DFT results

[transition-state theory on rev-vdW-DF2//r2SCAN+rVV10] Cu2O(100) with 5.6 bridging OH per nm² (a model of copper's native oxide), reaction [C4H9O3P]H* + MoCl5 → [C4H9O3P]MoCl4* + HCl at a full inhibitor layer of butylphosphonic acid (bound by BuPO3H2 + OH* → PC4H10O3* + H2O; 5.6 per nm²), 1.43 nm² cell, gas at 10 Pa (remark: not checked against measurements; from a constrained structure, not a true saddle; the adsorbed precursor is ionized, so this holds only at about one per cell; with estimated vibrations): activation energy for reaction out of the adsorbed state from the Arrhenius equation at 400 °C = 5.06 eV, log10(k/s⁻¹) from the adsorbed state at 400 °C = -24.7
[transition-state theory on r2SCAN+rVV10] amorphous SiO₂ film surface with an areal OH density of 4.1/nm², reaction O-H* + HfCl4 → O-HfCl3* + HCl at a full inhibitor layer of trimethoxy(propyl)silane (bound by Si(nPr)(OMe)3 + H* → SiC5H13O2* + CH4O; 2.8 per nm²), 10 Pa gas pressure, 1.45 nm² cell (remark: not checked against measurements; an unconfirmed saddle; one patch of a glass that a learned potential made; the slab has a lower form; with estimated vibrations): activation energy for reaction out of the adsorbed state from the Arrhenius equation at 250 °C = 1.01 eV, lg(A/s⁻¹) for the forward reaction of the adsorbed reactant, T = 250 °C = 13.1, log10(k/s⁻¹) from the adsorbed state at 250 °C = 3.4, log10 of the backward rate constant (s⁻¹) at 250 °C = 10.0, log10 of the reactive sticking coefficient at 250 °C = -6.5
[transition-state theory on HSE06-D3(BJ)//r2SCAN+rVV10] Si(100)-(2×1), with one H on each dimer atom, reaction Ge2H6 → GeH2(GeH3)* + H* (opening one of the surface's Si-Si bonds), 1.18 nm² cell, gas at 10 Pa (remark: r2SCAN+rVV10 missed its lab check on sticking probabilities): activation energy for reaction out of the adsorbed state from the Arrhenius equation at 250 °C = 2.18 eV, log10(k/s⁻¹) from the adsorbed state at 250 °C = -8.2, log10 of the backward rate constant (s⁻¹) at 250 °C = -9.4, log10 of the reactive sticking coefficient at 250 °C = -19.9
[transition-state theory on optB88-vdW//r2SCAN+rVV10] clean copper (111) surface, reaction Hf(NMe2)4 → C8H23HfN4* + H* (by C-H scission; Hf(NMe2)4 = tetrakis(dimethylamido)hafnium) at a full inhibitor layer of 1-hexyne (bound by BuCCH → C6H9* + ½ H2; 6.1 per nm²), less one molecule per cell,, 10 Pa gas pressure, 1.48 nm² cell (remark: not checked against measurements; a surface atom is drawn up, over an unknown barrier; from a constrained structure, not a true saddle; with estimated vibrations): activation energy for reaction out of the adsorbed state from the Arrhenius equation at 250 °C = 3.84 eV, log10(k/s⁻¹) from the adsorbed state at 250 °C = -27.1, log10 of the reactive sticking coefficient at 250 °C = -36.7